Simulation summary

| compound | system | method | remark | energy of the 0/-1 transition level relative to the valence-band edge of GaN [eV] |
|---|---|---|---|---|
| •N≡Ga3 center near the interface of Al2O3 on GaN(0001) | depth 1.3 Å in the GaN, N-polar (000-1) face against Al2O3, interface 2 | hybrid DFT (HSE06) | one site in one model; this method failed its lab check on Si and SiC | 1.49 |